Relaxed structures from a DFT study of the reaction Al(CH3)2Cl* → Al(CH3)Cl* + CH3* on Al-terminated Al3Ti(110) precovered with 8.6 CH3 per nm²

They can include metastable forms and reference structures, such as a clean host or a free molecule. Learned potentials proposed many of the starting structures, and made any amorphous part.

A slab (Al66C12H36Ti18), relaxed in rev-vdW-DF2 with the first 48 atoms held:
132
Lattice="10.842 0 0 -2.7105 12.9145 0 0 0 25" pbc="T T F"
Al 1.355 2.152 6
Al 4.066 2.152 6
Al 6.776 2.152 6
Al 9.487 2.152 6
Al -1.355 6.457 6
Al 1.355 6.457 6
Al 4.066 6.457 6
Al 6.776 6.457 6
Al -1.355 10.762 6
Al 1.355 10.762 6
Al 4.066 10.762 6
Al 6.776 10.762 6
Al 0 0 7.355
Ti 2.711 0 7.355
Al 5.421 0 7.355
Ti 8.132 0 7.355
Ti 0 4.305 7.355
Al 2.71 4.305 7.355
Ti 5.421 4.305 7.355
Al 8.132 4.305 7.355
Al 0 8.61 7.355
Ti 2.711 8.61 7.355
Al 5.421 8.61 7.355
Ti 8.131 8.61 7.355
Al 1.355 2.152 8.71
Al 4.066 2.152 8.71
Al 6.776 2.152 8.71
Al 9.487 2.152 8.71
Al -1.355 6.457 8.71
Al 1.355 6.457 8.71
Al 4.066 6.457 8.71
Al 6.776 6.457 8.71
Al -1.355 10.762 8.71
Al 1.355 10.762 8.71
Al 4.066 10.762 8.71
Al 6.776 10.762 8.71
Ti 0 0 10.066
Al 2.711 0 10.066
Ti 5.421 0 10.066
Al 8.132 0 10.066
Al 0 4.305 10.066
Ti 2.71 4.305 10.066
Al 5.421 4.305 10.066
Ti 8.132 4.305 10.066
Ti 0 8.61 10.066
Al 2.711 8.61 10.066
Ti 5.421 8.61 10.066
Al 8.131 8.61 10.066
Al 4.086 10.774 11.284
Al 1.336 2.126 11.395
Al 4.066 2.14 11.425
Al 9.465 2.148 11.409
Al 6.755 2.151 11.427
Al 4.057 6.42 11.386
Al 6.787 6.475 11.432
Al -1.363 10.788 11.4
Al 1.396 10.773 11.434
Al 1.325 6.424 11.491
Al 9.482 6.452 11.526
Al 6.765 10.801 11.522
Al 7.987 4.292 12.737
Ti 2.751 8.603 12.718
Ti 8.177 8.674 12.682
Ti 0.03 12.874 12.692
Al 0.065 0.01 12.783
Ti -0.062 4.226 12.758
Ti 5.343 4.361 12.824
Al 5.455 8.521 12.811
Al 5.459 0.018 12.91
Ti 8.154 0.058 12.859
Al 2.613 4.199 12.867
Al 0.053 8.718 12.905
Al 4.133 10.724 13.836
Al 4.05 6.596 14.04
Al 9.507 2.191 14.081
Al 4.048 1.959 14.181
Al 1.402 2.106 14.203
Al 6.699 2.336 14.229
Al 7.069 6.631 14.17
Al 1.373 6.717 14.226
Al -1.361 11.02 14.248
Al 1.442 10.815 14.275
Al 6.796 10.154 14.459
H -0.42 4.925 14.66
C 9.746 4.078 14.968
Al -1.715 8.306 15.03
H 5.696 12.732 15.026
H 5.08 4.319 15.102
H 8.781 4.544 15.2
C 9.157 0.608 15.307
C 4.329 5.108 15.367
H 10.09 0.089 15.551
H 3.398 4.584 15.615
H -0.648 3.764 15.924
C 4.213 1.292 16.087
H 3.421 0.546 16.23
H 5.169 0.773 16.228
H 8.735 1.029 16.23
C 1.154 2.248 16.214
C 6.968 2.616 16.222
C 1.157 6.311 16.173
C 7.153 6.277 16.158
C 1.925 10.665 16.232
C -1.52 11.498 16.215
H 4.73 5.579 16.278
H -1.278 12.569 16.267
H 6.707 5.311 16.42
H 1.803 5.462 16.442
H 5.242 9.445 16.405
C 6.121 10.11 16.354
H 2.917 11.112 16.424
H 7.901 3.127 16.494
H 1.363 3.293 16.501
H 0.141 6.062 16.5
H 8.179 6.253 16.549
H 1.992 9.6 16.506
H 0.152 1.993 16.587
H 6.135 3.226 16.601
H 6.618 7.068 16.711
H 1.497 7.185 16.75
H 5.82 11.095 16.743
H 8.334 11.354 16.673
H 1.864 1.618 16.758
H 6.933 1.666 16.773
H -0.79 10.96 16.829
H 4.115 2.076 16.852
C -1.224 8.371 16.945
H 1.214 11.168 16.902
H 6.88 9.702 17.041
H -0.25 8.858 17.09
H -1.182 7.386 17.425
H 8.862 8.968 17.479
